crystal; space group; system; method; remark; result
argon at the (10-12)[1-210] symmetric tilt grain boundary in hcp ruthenium; -; solute on the Ru site 1.3 Å away from the interface plane, boundary area of 0.69 nm² per solute atom; DFT-r2SCAN; this method missed its lab check; solute segregation energy, referenced to a substitutional site in bulk Ru (negative values favour segregation) -0.79 eV
(101)-oriented alpha-cristobalite SiO2 with 4.9 Q3 Si-OH surface sites per nm²; -; band of the Si-O stretch of OH bonded to Hf and Si (one mode per cell) at the reacting site before the step O-HfBr3* + H2S → O-HfBr2(SH)* + HBr (earlier: HfBr4 binds at O-H and loses Br as HBr), slab model with a cell area of 1.6 nm²; r2SCAN+rVV10; "not checked against measurements; less sure, as it couples to atoms that were held"; IR band intensity per simulation cell (electric field along the surface normal) 52 km/mol
zircon-type ZrSiO4; -; (Al_Si + V_O) complex, most stable geometry for each charge state; DD-r2SCAN; not checked against measurements; defect relaxation volume for q = 0 1.6 Å3
reaction Rh(EtCp)(chd)* → Rh(cyclo[C(CHCH3)CHCHCHCH])(chd)* + H* on Rh(111) precovered with 7.6 O per nm²; -; 1.57 nm² cell, chd: 1,3-cyclohexadiene; optB88-vdW//rev-vdW-DF2; "the same calculation in rev-vdW-DF2 missed its lab check on clean surfaces' barriers; the layer has a lower arrangement that the search missed; the barrier may be too high, as the path starts above the reactants' lowest state; counts from the reactant's rearranged layer; the top may be too high, as its layer is in a higher form than the reactant's; the search may have missed a lower arrangement of the layer; any barrier to entering the layer is left out"; E_a,app (from the gas-phase reactant) -0.53 eV
Li/Sc co-substituted ZnO in the layered hexagonal phase, kept flat, with cation-site fractions of 16.7% and 16.7%, respectively; -; cell and ions relaxed to zero stress, single Zn32Li8Sc8O48 SQS cell; DFT (LDA); not checked against measurements; "a 3.413 Å; c lattice parameter 4.349 Å"
a-In–Ga–Zn–O with cation ratio In:Ga:Zn = 2:1:3; -; "O atom (bonded to 4 Zn; 2.96 Å from the defect) at interstitial H (charge -1; as H on metal; nearest metals Zn at 1.7 Å, Zn at 1.8 Å, Zn at 1.9 Å, Ga at 3.5 Å and In at 3.5 Å)"; HSE06 on r2SCAN geometries; "such values missed their lab check; a learned potential made the glass; usually not the lowest form at this charge; includes a lasting rearrangement of the glass; the sign means little, as η is near 1"; ¹⁷O quadrupole coupling constant (C_Q) 1.94 MHz
non-polar orthorhombic (Pbcn) HfO2 with Mg on 6.25% of the cation sites and Ta on 12.5% of the cation sites; -; stress-free, one quasi-random Hf26Ta4Mg2O64 cell; r2SCAN+rVV10; -; "effective coordination number (ECN) of Ta 5.7; mean interatomic distance from Ta to its bonded neighbors 1.984 Å; effective coordination number (ECN) of Hf 5.7; mean interatomic distance from Hf to its bonded neighbors 2.076 Å; effective coordination number (ECN) of Mg 5.8; mean interatomic distance from Mg to its bonded neighbors 2.104 Å"
amorphous In-Ga mixed oxide with a molar In-to-Ga ratio of 2:1; -; Ga atom (bonded to 5 O at 1.88 to 1.96 Å), pristine, quenched model 5; r2SCAN with semicore states; "such values missed their lab check; a learned potential made the glass"; NQCC C_Q for Ga-71 25.7 MHz
Ni incorporated on an interfacial Sc lattice site in a commensurate Al3Sc(111)/Ti(0001) heterostructure; -; 1 solute per 0.87 nm², 1:4 surface unit cell match, twist angle 0°, Ti strain -1.6% and -1.6%; DFT-r2SCAN; "not checked against measurements; an idealized interface, with no sites tried inside the Ti"; energy of the solute at its most stable segregation site minus that on a substitutional site in bulk Al3Sc -1.07 eV
gas-phase metathesis CpNi(C₃H₅) + BCl3 → CpNiCl + BCl2CH2CHCH2; -; -; PBE0-D3(BJ)//ωB97X-D3(BJ); not checked against measurements; TS enthalpy relative to isolated reactants (triplet surface, T = 298 K) 64.2 kJ mol⁻¹
amorphous In-Zn oxide (In:Zn = 1:2); -; "Zn atom (bonded to 5 O; to 4 O without the defect; 2.56 Å from the defect) at interstitial H (charge +1; as a hydroxyl; nearest metals Zn at 2.4 Å, Zn at 2.5 Å, Zn at 2.6 Å, Zn at 2.7 Å and In at 2.7 Å)"; LAK on r2SCAN geometries; "such values missed their lab check; a learned potential made the glass; the sign means little, as η is near 1"; ⁶⁷Zn C_Q -12.3 MHz
a-In–Ga–Zn–O with cation ratio In:Ga:Zn = 1:4:1; -; "Ga atom (neighbours O at 1.78, 1.86 and 1.89 Å; H at 1.53 Å; nearest metal Zn at 3.21 Å; 1.53 Å from the defect) at an O vacancy holding one H (charge -1; as H on metal; the missing O was bonded to 3 Ga; nearest metals Ga at 1.6 Å, Ga at 1.7 Å, Ga at 2.1 Å, Ga at 3.4 Å and Ga at 3.5 Å)"; DFT-r2SCAN; "such values missed their lab check; a learned potential made the glass; metals trap two of the electrons, and in HSE06 such forms are almost never as stable as charge +1"; "NQCC C_Q for Ga-71 -28.2 MHz; electric field gradient asymmetry parameter 0.68"
cleavage of SiHCl3* into SiHCl2* + Cl* on a tetragonal MoSi2(112) slab terminated by Si and pre-covered by 1.8 C6H6 per nm²; -; periodic surface cell of 1.65 square nanometres; harmonic transition-state theory on RPBE//rev-vdW-DF2; "an adsorbed state may be short-lived; a lower path may have been missed; the saddle is mainly another motion than the bond's breaking"; log10 of the reverse reaction rate per site in s⁻¹ at unit coverages and 300 °C 0.2
SiO2 on (11-20) 4H-SiC; -; "Si atom (bonded to 3 C at 1.87 to 1.88 Å and 1 Si at 2.17 Å; bonded to the added Si; 1.9 Å into the 4H-SiC from the interface) at Si on C's site (charge 0; 3.7 Å into the 4H-SiC from the interface) in a stack"; HSE06 ΔSCF; "atoms' shifts narrowly missed their lab check; one small model of the interface; the frozen core made Si's shifts 12% too large in test molecules"; Si 2p core-level shift relative to the mean binding energy inside defect-free 4H-SiC -0.68 eV
bare GaAs(110); -; reaction Ti(NMe2)4 → Ti(NMe2)3* + NMe2* (dissociative adsorption), 1.35 nm² cell; r2SCAN+rVV10; "the saddle covers only a later part of the step; the saddle may be that of another motion"; "q_B(reacting Ga, TS) 1.01 e; q_B(reacting As, TS) -0.94 e; q_B(reacting Ti, TS) 1.98 e; q_B(reacting N, TS) -1.21 e"
amorphous Ga-Zn mixed oxide with a molar Ga-to-Zn ratio of 1:1; -; "O atom (bonded to 2 Ga and 1 Zn; 3.16 Å from the defect) at interstitial H (charge -1; as a hydroxyl; nearest metals Ga at 2.5 Å, Ga at 2.6 Å, Zn at 2.6 Å, Zn at 2.9 Å and Zn at 3.4 Å)"; LAK on r2SCAN geometries; "such values missed their lab check; a learned potential made the glass; metals trap two of the electrons; includes a lasting rearrangement of the glass"; ¹⁷O quadrupole coupling constant (C_Q) 3.92 MHz
V_Ga near the interface of Al2O3 with the As-terminated (001) face of In0.5Ga0.5As; -; 5.4 Å from interface 1 toward the In0.5Ga0.5As bulk, top As-terminated (001) In0.5Ga0.5As/Al2O3 boundary, bonds to 4 As; TASK; "one site in one model; shallow levels aren't counted; the defect moves or rebonds away from this site"; "thermodynamically stable charge state for E_F at the In0.5Ga0.5As valence band maximum 1 e; charge state with the lowest formation energy for E_F at the CBM of In0.5Ga0.5As -3 e"
amorphous Ga-Zn mixed oxide with a molar Ga-to-Zn ratio of 2:1; -; O atom (neighbours Zn at 1.87 Å (which has 4 O), Ga at 1.88 Å (5 O), Zn at 1.95 Å (4 O)), pristine, quenched model 8; LAK ΔSCF on r2SCAN geometries; "not checked against measurements; a learned potential made the glass"; O 1s core-level binding energy shift relative to the O average in the defect-free film -0.76 eV
a-In–Ga–Zn–O with cation ratio In:Ga:Zn = 1:3:6; -; "O atom (bonded to 1 Ga and 3 Zn; 3.39 Å from the defect) at an O vacancy holding one H (charge +1; as H on metal; the missing O was bonded to 4 Zn; nearest metals Zn at 2.0 Å, Zn at 2.0 Å, Zn at 2.9 Å, Zn at 2.9 Å and Zn at 3.3 Å)"; DFT-r2SCAN; "such values missed their lab check; a learned potential made the glass"; "¹⁷O quadrupole coupling constant (C_Q) 3.11 MHz; electric field gradient asymmetry parameter 0.42"
the gas-phase protolysis TiCl4 + CH3SH → Ti(CH3S)Cl3 + HCl; -; -; PBE0-D3(BJ)//ωB97X-D3(BJ); the same calculation in ωB97M-V missed its lab check on transition metals' reaction enthalpies; heat of reaction ΔH at 298 K 40.5 kJ mol⁻¹
H2 adsorbed on Si-terminated IrSi(011) (axes b < a < c) precovered with 12.7 H per nm²; -; periodic surface cell of 1.57 square nanometres; r2SCAN+rVV10//rev-vdW-DF2; the same calculation in rev-vdW-DF2 missed its lab check on clean surfaces; "adsorbate binding energy (negative = attractive) -0.06 eV; adsorption energy difference from the bare surface (positive if weaker) 0.01 eV"
hydroxylated (0001) surface of α-Al2O3 at a bridging OH coverage of 15.3 nm⁻²; -; "band of the antisymmetric Al-C stretch of CH3 bonded to Al (mixed with the rock of CH3 bonded to Al; the higher in wavenumber of 2 such; 2 modes per cell) at the reacting site after the step O-SiMe3* + Al2Me6 → O-Al2Me5* + SiMe4 (earlier: SiMe3(NMe2) binds at O-H and loses NMe2 as HNMe2), slab model with a cell area of 1.4 nm²"; DFT-PBEsol; "not checked against measurements; the product may have lower forms"; IR band intensity per simulation cell (electric field along the surface normal) 5.1 km/mol
Ruddlesden-Popper Ca4Hf3O10; -; (001) film at +2% biaxial strain, space group P21/c, the ideal Ruddlesden-Popper cell's axes a ≤ b, single domain at 0 K and fixed strain; DFT (LDA); "not checked against measurements; the Ruddlesden-Popper cell can't hold tilts that may lower it"; "mean static dielectric constant ε_0 25.5; zero-frequency dielectric constant for E ⊥ film plane 20.5; static dielectric tensor component ε_aa 28.0; static ε_r along b 28.0; static dielectric tensor component ε_cc 20.5"
anatase TiO2 with 1 In for Ti and 1 Sb for Ti in 16 formula units; -; lowest arrangement found, stress-free, space group P1; r2SCAN+rVV10; not checked against measurements; "⟨Ti–X⟩ bond length 1.948 Å; ECN of Ti 5.9; ⟨Sb–X⟩ bond length 1.964 Å; ECN of Sb 6; ⟨In–X⟩ bond length 2.100 Å; ECN of In 5.9"
perovskite (SrTiO3)_8 containing 1 substitutional Pb at Sr positions; -; stress-free, space group R3, pseudocubic axes a ≤ b ≤ c; PBEsol on r2SCAN+rVV10 geometries; not checked against measurements; "mean Z*_aa(Sr) 2.58 e; ⟨Z*_bb⟩ of Sr 2.58 e; mean Born effective charge Z*_cc of Sr 2.58 e; mean Z*_aa(Pb) 3.55 e; ⟨Z*_bb⟩ of Pb 3.55 e; mean Born effective charge Z*_cc of Pb 3.55 e"
diffusion of the W vacancy along the (103)[010] symmetric tilt grain boundary in C11b WSi2; -; -; DFT-r2SCAN; not checked against measurements; segregation energy relative to the same defect in bulk WSi2 (negative = favourable) -0.92 eV
SiCl4 on Si-terminated NbSi2(10-12) with a preadsorbed CH3 density of 6.5 × 10¹⁴ cm⁻²; -; periodic surface cell of 1.53 square nanometres; r2SCAN+rVV10//rev-vdW-DF2; "the same calculation in rev-vdW-DF2 missed its lab check on clean surfaces; the surface itself rearranges; may include a further rebuilding of the surface"; "adsorbate binding energy (negative = attractive) -0.39 eV; adsorption energy difference from the bare surface (positive if weaker) 0.03 eV"
H2O2-driven In–As bond oxidation involving H3O⁺ in aqueous medium for a cluster mimicking InAs (In(OH)2(H2O)-AsH2); -; 3 extra waters included explicitly, relative to the preassociated etchant at 1 M, multistep oxidation path; PBE0-D3(BJ)/SMD//B3LYP-D4; "this method missed its lab check; the vibrations don't confirm a saddle; includes the metal's uptake of water; the metal may hold too few waters"; ΔG‡ for In-As bond cleavage via TS3 measured from the separated reactants at 25 °C -292.4 kJ mol⁻¹
amorphous In-Zn mixed oxide with a molar In-to-Zn ratio of 2:1; -; "In atom (neighbours O at 2.07, 2.13, 2.17, 2.29 and 2.31 Å; H at 1.87 Å; nearest metal Zn at 3.22 Å; 1.87 Å from the defect) at an O vacancy holding two H (charge 0; as two H on metals; the missing O was bonded to 4 In; nearest metals In at 1.9 Å, In at 2.1 Å, In at 2.4 Å, In at 2.6 Å and In at 3.4 Å)"; DFT-r2SCAN; "not checked against measurements; a learned potential made the glass; with the core hole its sign may differ"; "initial-state In 1s core-level binding energy shift relative to the In average in the defect-free film -0.28 eV; initial-state In 1s core-level shift (CLS) from the same atom's binding energy in the pristine structure 0.38 eV"
NiSi2 (nickel disilicide); Fm-3m; vacancy-mediated Sn diffusion, substituting for Si, as a complex with a vacant Si site; optB86b-vdW on r2SCAN geometries; not checked against measurements; impurity–vacancy binding energy (positive if attractive) 0.45 eV
the reaction Ta(CH3)3Cl2* → Ta(CH3)2Cl2* + CH3* on Al-terminated Al3Ta(110) precovered with 17.9 Ta per nm²; -; 1.4 nm² cell; RPBE//rev-vdW-DF2; "it may split as it lands; DFT didn't follow the whole path; further bonds break past the saddle"; barrier height from the adsorbed reactant to the transition state 0.32 eV
the aqueous equilibrium [Mg(C2H4NO2)(H2O)4]⁺ ⇌ [Mg(C2H4NO2)(OH)(H2O)3] + H⁺; -; ligand, in any protonation state: glycinate; LC-ωPBE-D3(BJ)/SMD//B3LYP-D4 with no outer waters and a literature proton hydration energy; "the same calculation in ωB97M-V/SMD missed its lab check; the method's mean absolute error on like measurements is 4.1 log units"; −log K_a at 25 °C 15.7